Computed values

orthorhombic In2B3N5 in Imm2 by PBEsol → transverse elastic wave velocity in the polycrystal 4.390 km/s, Debye temperature derived from elastic moduli 703.4 K
Co2Ni2AlIn3 in I4mm by PET-OMat-S (machine-learned potential) → transverse elastic wave velocity in the polycrystal 2.032 km/s, Debye temperature derived from elastic moduli 279.1 K
Ga4AlP4Sb in Cm by SevenNet-l3i5 (machine-learned potential) → transverse elastic wave velocity in the polycrystal 2.968 km/s, Debye temperature derived from elastic moduli 349.0 K
Ti2WSi5Ge in C2 by PET-OMAD-S (machine-learned potential) → transverse elastic wave velocity in the polycrystal 4.167 km/s, Debye temperature derived from elastic moduli 570.9 K
orthorhombic CuAg5GaSn in Amm2 by PET-OMat-S (machine-learned potential) → transverse elastic wave velocity in the polycrystal 1.234 km/s, Debye temperature derived from elastic moduli 159.8 K
trigonal Al6N3As2P in P31m by PET-OMAD-S (machine-learned potential) → transverse elastic wave velocity in the polycrystal 3.312 km/s, Debye temperature derived from elastic moduli 443.2 K
rhombohedral Co4Sb3AsS4 in R3 by PET-OMat-S+D3(BJ) (machine-learned potential) → transverse elastic wave velocity in the polycrystal 3.481 km/s, Debye temperature derived from elastic moduli 460.7 K
rhombohedral ordered Na0.5Li0.5TaO3 in R3 by PBEsol → transverse elastic wave velocity in the polycrystal 3.382 km/s, Debye temperature derived from elastic moduli 496.2 K
orthorhombic Bi2SeS2 in Pnma by PBEsol → transverse elastic wave velocity in the polycrystal 1.367 km/s, Debye temperature derived from elastic moduli 155.7 K
orthorhombic CoNiIrSi6 in Imm2 by PET-OMat-S (machine-learned potential) → transverse elastic wave velocity in the polycrystal 2.604 km/s, Debye temperature derived from elastic moduli 364.3 K
trigonal Ru3AlSi2 in P-3m1 by PET-OMAD-S (machine-learned potential) → transverse elastic wave velocity in the polycrystal 3.592 km/s, Debye temperature derived from elastic moduli 515.0 K
tetragonal ordered NaZn0.75Hg0.25As in I-42m by PBEsol → transverse elastic wave velocity in the polycrystal 1.899 km/s, Debye temperature derived from elastic moduli 229.6 K
triclinic Ta2NbW3C5 in P1 by PET-OMAD-S (machine-learned potential) → transverse elastic wave velocity in the polycrystal 3.428 km/s, Debye temperature derived from elastic moduli 508.0 K
monoclinic ordered Ge0.5Sn1.5SiN4 in Pm by PET-OMAD-S (machine-learned potential) → transverse elastic wave velocity in the polycrystal 3.057 km/s, Debye temperature derived from elastic moduli 427.8 K
monoclinic ordered Hf0.25Zr0.25Ti0.5Ge0.5Si1.5 in C2 by PET-OMat-S (machine-learned potential) → transverse elastic wave velocity in the polycrystal 3.824 km/s, Debye temperature derived from elastic moduli 501.2 K
monoclinic InGaAl5PAs6 in Cm by GFN1-xTB (tight binding) → transverse elastic wave velocity in the polycrystal 2.502 km/s, Debye temperature derived from elastic moduli 295.7 K